Crystal; Symmetry; System; Functional; Remark; Result; expt.
R-3m SrCN2(01-12) on top of I-42d CuGaSe2(110); -; -; r2SCAN+rVV10 with HSE06 band edges; -; "barrier height for holes going from SrCN2 to CuGaSe2 -2.08 eV; barrier height for electrons going from CuGaSe2 to SrCN2 0.966 eV"; -
WZr–amorphous HfSiO4 interface; -; -; DFT (r2SCAN); a learned potential made the glass; "separated-electrode WF 3.29 eV; unrelaxed W_sep 2.29 J/m2"; -
Mn4FeCo3; Immm, #71; -; DFT (r2SCAN); -; net spin moment 0.00 μB/atom; -
junction between In0.6875Ga0.3125As0.4375P0.5625 and In0.6875Al0.125Ga0.1875As0.1875P0.8125, coherently strained to (001)-oriented InP; -; -; HSE06 with spin–orbit coupling; -; "barrier height for electrons going from In0.6875Ga0.3125As0.4375P0.5625 to In0.6875Al0.125Ga0.1875As0.1875P0.8125 0.239 eV; barrier height for holes going from In0.6875Ga0.3125As0.4375P0.5625 to In0.6875Al0.125Ga0.1875As0.1875P0.8125 0.161 eV; calculated energy gap of In0.6875Ga0.3125As0.4375P0.5625 0.994 eV; calculated energy gap of In0.6875Al0.125Ga0.1875As0.1875P0.8125 1.39 eV"; -
Fm-3m Cu(100) covered by P63/mmc Ti2InN(0001), lattice match 3; -; -; r2SCAN+rVV10; -; "interfacial work of separation 4.47 J/m2; shortest distance across the interface 2.51 Å; Φ(Ti2InN) − Φ(Cu) 0.220 eV"; -
Pm-3m NbIr3(110)/F-43m BeTe(110) interface; -; -; r2SCAN+rVV10 with HSE06 band edges; this method failed a lab check: a barrier's change between two metals on one substrate; "barrier height ΦBn 0.837 eV; barrier height ΦBp 1.55 eV"; -
P63mc MoN(11-20) on Pnna BiNbO4(010); -; -; r2SCAN+rVV10; -; "shortest distance across the interface 2.08 Å; interface dipole barrier 1.15 eV"; -
junction between AlP0.625As0.375 and AlP, coherently strained to (001)-oriented AlP; -; -; HSE06 with spin–orbit coupling; -; "barrier height for electrons going from AlP0.625As0.375 to AlP -0.0308 eV; barrier height for holes going from AlP0.625As0.375 to AlP 0.328 eV; calculated energy gap of AlP0.625As0.375 1.95 eV; calculated energy gap of AlP 2.25 eV"; -
F-43m BeSe(110) on top of Fm-3m PbSe(110), lattice match 2; -; -; r2SCAN+rVV10 with HSE06 band edges; -; "barrier height for holes going from BeSe to PbSe -1.40 eV; barrier height for electrons going from PbSe to BeSe 1.63 eV"; -
R-3c Al2O3(0001) covered by P-1 Fe3Al2Si3(001); -; -; r2SCAN+rVV10; -; "interfacial work of separation 1.99 J/m2; shortest distance across the interface 1.86 Å; interface dipole barrier 1.21 eV"; -
Co3Cu on amorphous HfO2; -; -; DFT (r2SCAN); a learned potential made the glass; "separated-electrode WF 4.27 eV; unrelaxed W_sep 1.71 J/m2"; -
F-43m BAs(111)B covered by P63/mmc Ti(0001); -; -; r2SCAN+rVV10; this method failed a lab check: work of separation; interfacial work of separation 3.94 J/m2; -
La2ZnBi4; P-4m2, #115; -; r2SCAN+rVV10; -; bulk modulus B 57 GPa; -
P4/ncc Sr3SiO5(101) covered by I4/mmm Ca4Sb2O(001); -; -; r2SCAN+rVV10; -; "interfacial work of separation 1.09 J/m2; shortest distance across the interface 2.11 Å; interface dipole barrier 1.28 eV"; -
Pn-3m SiC2N4(110) covered by P4/mbm Hf3Si2(100); -; -; r2SCAN+rVV10; -; "shortest distance across the interface 2.19 Å; interface dipole barrier -1.46 eV"; -
P42/mnm V8N(100) covered by Fm-3m Pt(100); -; -; r2SCAN+rVV10; -; "interfacial work of separation 6.49 J/m2; shortest distance across the interface 2.37 Å; Φ(Pt) − Φ(V8N) 0.980 eV"; -
F-43m BAs(111)B covered by R-3m RbTbS2(0001); -; -; r2SCAN+rVV10; -; "interfacial work of separation 0.519 J/m2; shortest distance across the interface 3.51 Å"; -
P42/nmc ZrO2(001) on top of P-4m2 InGaP2(001) [zincblende (100)]; -; -; r2SCAN+rVV10 with HSE06 band edges; -; "barrier height for holes going from ZrO2 to InGaP2 -4.13 eV; barrier height for electrons going from InGaP2 to ZrO2 -0.219 eV"; -
P-3m1 PdTe2(0001) covered by P63/mmc Ti(0001); -; -; r2SCAN+rVV10; -; "interfacial work of separation 2.80 J/m2; shortest distance across the interface 2.63 Å; Φ(Ti) − Φ(PdTe2) -0.266 eV"; -
Cu2GeTe3; Imm2, #44; (011) surface plane; r2SCAN+rVV10; -; specific surface energy 0.54 J/m2; -
Fd-3m CoAl2O4(100) on top of F-43m BN(100); -; -; r2SCAN+rVV10 with HSE06 band edges; -; "barrier height for holes going from CoAl2O4 to BN -0.484 eV; barrier height for electrons going from BN to CoAl2O4 -1.19 eV"; -
TiAl on Ga2AsP(001); -; -; r2SCAN with HSE06 band edges; "this method failed a lab check: a barrier's change between two contacts on one III–V crystal; this method failed a lab check: a barrier's change between two nitrides or other such compounds on Si or Ge"; "barrier height ΦBn 0.747 eV; barrier height ΦBp 1.06 eV"; -
beta-Ga2O3; C2/m; -; HSE06 with spin-orbit coupling where it matters, over all directions; -; electron effective mass 0.28 m0; electron mass = 0.28 m_e (β)
Fm-3m NbN(100) on I-42d AgInTe2(110); -; -; r2SCAN+rVV10 with HSE06 band edges; this method failed a lab check: a barrier's change between two metals on one substrate; "barrier height ΦBn 0.312 eV; barrier height ΦBp 0.485 eV"; -